{"formula": "GeO6Si2", "sg": "No. 21", "case": "under uniaxial strain of +3% in the [010] direction, other dimensions fixed", "xc": "CHGNet 0.3.0 (machine-learned potential)", "strain energy per atom [meV atom⁻¹]": 5.401, "uniaxial stress σ (positive in tension) [GPa]": 3.800}
{"formula": "PbSb2O6-type SrSb2O6", "sg": "P-31m", "case": "+3% biaxial strain in the (0001) plane, other dimensions held", "xc": "PBE+D3(BJ)", "strain energy per atom [meV atom⁻¹]": 23.98, "half-trace of the in-plane stress tensor (compression negative) [GPa]": 8.022}
{"formula": "TiCr3O6", "sg": "R3", "case": "-2% uniaxial strain along [1-100]", "xc": "MACE-MPA-0 (machine-learned potential)", "strain energy per atom [meV atom⁻¹]": 2.270, "uniaxial stress σ (positive in tension) [GPa]": -3.417}
{"formula": "CdInO4Sc", "sg": "No. 160", "case": "+2.4% biaxial strain parallel to (0001), zero out-of-plane strain", "xc": "GGA-PBEsol", "strain energy per atom [meV atom⁻¹]": 15.34, "half-trace of the in-plane stress tensor (compression negative) [GPa]": 7.420}
{"formula": "CMo4N5Ta2", "sg": "No. 156", "case": "biaxial ε∥ = -2%, (0001) plane", "xc": "MACE-MPA-0 (machine-learned potential)", "strain energy per atom [meV atom⁻¹]": 17.98, "half-trace of the in-plane stress tensor (compression negative) [GPa]": -14.56}
{"formula": "S2TeZn3", "sg": "No. 119", "case": "-4.5% biaxial strain parallel to (001), zero out-of-plane strain", "xc": "GGA-PBE", "strain energy per atom [meV atom⁻¹]": 42.47, "half-trace of the in-plane stress tensor (compression negative) [GPa]": -7.256}
{"formula": "Ag2In2SeTe3", "sg": "C2", "case": "-2.4% biaxial strain in the (001) plane", "xc": "GGA-PBEsol", "strain energy per atom [meV atom⁻¹]": 6.653, "half-trace of the in-plane stress tensor (compression negative) [GPa]": -1.358}
{"formula": "HfTiN2", "sg": "P4/mmm", "case": "+1% biaxial strain in the (100) plane, other dimensions held", "xc": "PET-OMat-S (machine-learned potential)", "strain energy per atom [meV atom⁻¹]": 4.191, "half-trace of the in-plane stress tensor (compression negative) [GPa]": 6.072}
{"formula": "ordered In0.5Ga0.5N", "sg": "No. 160", "case": "under uniaxial strain of +1% in the [0001] direction", "xc": "PET-OMat-S (machine-learned potential)", "strain energy per atom [meV atom⁻¹]": 1.095, "uniaxial stress σ (positive in tension) [GPa]": 2.581}
{"formula": "HfS2Se2Sn", "case": "freestanding sheet, -1% in-plane uniaxial strain perpendicular to the shortest lattice vector", "xc": "PET-OMAD-S (machine-learned potential)", "strain energy per atom [meV atom⁻¹]": 0.630, "in-plane uniaxial stress (+ tensile, − compressive) [N/m]": -0.528}
{"formula": "Ta3W2C5", "sg": "Immm", "case": "+1% biaxial strain in the (001) plane", "xc": "MACE-MPA-0 (machine-learned potential)", "strain energy per atom [meV atom⁻¹]": 4.238, "half-trace of the in-plane stress tensor (compression negative) [GPa]": 6.152}
{"formula": "Bi2Na3", "sg": "No. 15", "case": "under uniaxial strain of -2.4% in the [100] direction", "xc": "GGA-PBEsol", "strain energy per atom [meV atom⁻¹]": 1.629, "uniaxial stress σ (positive in tension) [GPa]": -0.660}